First-principles data

Al₄SSe₄Te in #25, (100)-plane biaxial strain: +3% by evGW@r2SCAN -> theoretical smallest direct gap 4.099 eV
MgPb₂Sn₂Te₅ in #160 by optB88-vdW -> theoretical smallest direct gap 0.612 eV
F₅GaHg in #71 by HSE06 -> theoretical smallest direct gap 4.072 eV
Cu₂Se₄Tl₂Zr in #12, (001)-plane biaxial strain: +1% by HSE06 -> theoretical smallest direct gap 1.005 eV
AlBiHK in #156 by HSE06 -> theoretical smallest direct gap 1.318 eV, hole mass (harmonic mean over directions) 0.146 m_e
Sr3Bi2S4Te2 in R-3m by DD-RSH-CAM+SOC -> theoretical smallest direct gap 0.815 eV
AgLi₃Se₈Y₄ in #164 by HSE06 -> theoretical smallest direct gap 1.940 eV
LiAsO₂ (lithium metaarsenite) in #11 by TM -> theoretical smallest direct gap 3.041 eV
Ba₃CaO₄ in #65 by HSE06 -> theoretical smallest direct gap 3.200 eV
O₂Sc₂Se in #71 by HSE06 -> theoretical smallest direct gap 3.821 eV
InAl3SbAs3 in P3m1 by HSE06 -> theoretical smallest direct gap 1.048 eV
BeNa₂P₂Pb in #156, (0001)-plane biaxial strain: -2% by r2SCAN+D3(BJ) -> theoretical smallest direct gap 1.051 eV